1. monoclinic Sn$_3$F$_8$ (space group P2$_1$/c, monoclinic), interstitial hydrogen: hybrid DFT (HSE06) (−1/+1) transition level above the valence band 2.60 eV, (−1/+1) transition level below the conduction band 1.90 eV
2. SiC, chromium diffusing interstitially, 3C, singly positive, unpaired electrons: 5: DFT (r2SCAN) (remark: this method missed its lab check) activation energy for 3D migration 3.04 eV
3. cubic GeSi$_7$ (space group P$\bar{4}$3m, cubic), neutral vacancy on the germanium sublattice, Ge-rich chemical potentials: DFT (r2SCAN) formation energy E$_f$ 4.0 eV
4. Heusler Rh$_2$MnAl, neutral vacancy on the manganese sublattice, Mn-rich chemical potentials: DFT (r2SCAN) formation energy E$_f$ 2.4 eV
5. orthorhombic Li$_2$CdSiS$_4$ (space group Pmn2$_1$, orthorhombic), indium substitutional on cadmium: r2SCAN with HSE06 band edges free-to-bound emission linewidth at room temperature (hole capture in charge state 0) 0.53 eV
6. monoclinic Se$_2$O$_5$ (space group P2$_1$/c, monoclinic), (100) surface plane, terminated by 2 O, with 3 O beneath: r2SCAN+rVV10 E$_{surf}$ 0.1 J m⁻²
7. Al2AsP (space group I-42d), (110) surface, ending in Al2AsP over Al2AsP: DFT (r2SCAN) E$_{surf}$ 0.9 J m⁻²
8. orthorhombic KBrO$_4$ (space group Pnma, orthorhombic), (100) surface plane, terminated by O (out of 3 O), with Br, 2 O (out of 3 O), K, O, O, K and 3 O beneath, from the bulk band edges: DFT (r2SCAN) valence band maximum below the vacuum level 8.9 eV
9. Mg2TiO4 (space group P4122), neutral O vacancy, site 8d at 0.26 0.48 0.98, O-rich: DFT (r2SCAN) formation energy E$_f$ 6.5 eV
10. tetragonal AgCuAl$_2$S$_4$ (space group I$\bar{4}$2m, tetragonal), interstitial hydrogen, Δμ at the growth limit of lowest defect ΔH$_f$: r2SCAN with HSE06 band edges formation energy (E$_F$ = E$_g$/2) 1.91 eV
11. monoclinic RhSbP (space group P2$_1$/c, monoclinic), selenium substitutional on phosphorus: r2SCAN with HSE06 band edges (remark: further charges may be stable) (0/+1) donor level above the valence band 0.61 eV, (0/+1) donor level below the conduction band 0.12 eV
12. orthorhombic RbCu$_2$VS$_4$ (space group Ama2, orthorhombic), barium substitutional on rubidium, Δμ at the growth limit of lowest defect ΔH$_f$: r2SCAN with HSE06 band edges (remark: further charges may be stable) defect formation energy ΔH$_D$,q (q = +1, E$_F$ = E$_V$) -1.01 eV, defect formation energy ΔH$_D$,q (q = 0, E$_F$ = E$_V$) 0.50 eV